Computed values

With r²SCAN, we obtain for K2PbSTe in No. 11 ([100]–[010] shear strain: +2.4%) a total energy per atom referenced to zero strain of 0.228 meV atom⁻¹ and a shear stress σs of 0.078 GPa.

With LDA, we obtain for Cu2ZnSiSSe3 in Cm (+0.8% biaxial strain in the (001) plane) a total energy per atom referenced to zero strain of 0.744 meV atom⁻¹ and a mean in-plane normal stress in the tension-positive convention of 0.753 GPa.

With r²SCAN, we obtain for Mg2LaZn2 in No. 139 (biaxially strained by -3% in the (110) plane) (remark: doubtful) a total energy per atom referenced to zero strain of 13.48 meV atom⁻¹.

Calculations on CdSnGeZnO4 in Pm (+3% shear strain between [010] and [001]) with GGA-PBEsol yield a total energy per atom referenced to zero strain of 1.058 meV atom⁻¹ and a shear stress σs of 0.802 GPa.

Calculations on SnGe4SSe4 in No. 160 (uniaxial [0001] strain of -3%, laterally clamped) with SG4 (remark: doubtful: it relaxed to a cell whose proportions differ from the given one's by over 8%) yield a total energy per atom referenced to zero strain of 4.585 meV atom⁻¹ and a uniaxial stress (tension positive) of -2.289 GPa.

With SCAN, we obtain for rocksaline MgMoN2 (biaxially strained by +1.6% in the (11-20) plane) a total energy per atom referenced to zero strain of 8.850 meV atom⁻¹ and a mean in-plane normal stress in the tension-positive convention of 9.078 GPa.

With GGA-PBEsol, we obtain for AgCuHgGeSe4 in No. 82 (biaxially strained by -1% in the (100) plane) a total energy per atom referenced to zero strain of 0.793 meV atom⁻¹ and a mean in-plane normal stress in the tension-positive convention of -0.531 GPa.

Calculations on Mo2IrSi3 in No. 123 (biaxially strained by +1% in the (110) plane) with PET-OMat-S (machine-learned potential) yield a total energy per atom referenced to zero strain of 2.408 meV atom⁻¹ and a mean in-plane normal stress in the tension-positive convention of 2.693 GPa.

Calculations on Ga2AlP3 in P3m1 (+1% biaxial strain in the (0001) plane) with PBEsol+D3(BJ) yield a total energy per atom referenced to zero strain of 2.376 meV atom⁻¹ and a mean in-plane normal stress in the tension-positive convention of 1.933 GPa.

Calculations on In2Al2P3As in No. 160 ((0001)-plane biaxial strain: +3%, cell clamped out of plane) with r²SCAN yield a total energy per atom referenced to zero strain of 22.46 meV atom⁻¹ and a mean in-plane normal stress in the tension-positive convention of 4.745 GPa.

Calculations on Cu2ZnSnS3Se in No. 1 (uniaxially strained by +2% along [010]) with r²SCAN yield a total energy per atom referenced to zero strain of 1.341 meV atom⁻¹ and a uniaxial stress (tension positive) of 1.061 GPa.

With Stillinger-Weber (force field), we obtain for Cd2Hg2ZnS5 in No. 160 (biaxially strained by +0.75% in the (0001) plane) a total energy per atom referenced to zero strain of 1.118 meV atom⁻¹ and a mean in-plane normal stress in the tension-positive convention of 0.991 GPa.

Calculations on RbNaTeCl6 in P312 (-1.2% uniaxial strain along [1-100]) with r2SCAN+D3(BJ) yield a total energy per atom referenced to zero strain of 0.117 meV atom⁻¹ and a uniaxial stress (tension positive) of -0.103 GPa.

Calculations on BSi2As in I-42d (-0.75% biaxial strain in the (001) plane) with r2SCAN+D3(BJ) yield a total energy per atom referenced to zero strain of 1.372 meV atom⁻¹ and a mean in-plane normal stress in the tension-positive convention of -1.848 GPa.

Calculations on BiGaF6 in R-3 (+1% biaxial strain in the (11-20) plane) with LDA yield a total energy per atom referenced to zero strain of 0.530 meV atom⁻¹ and a mean in-plane normal stress in the tension-positive convention of 0.623 GPa.

Calculations on LaBiAl2O6 in No. 44 (uniaxially strained by -3% along [100]) with r²SCAN yield a total energy per atom referenced to zero strain of 10.24 meV atom⁻¹ and a uniaxial stress (tension positive) of -10.21 GPa.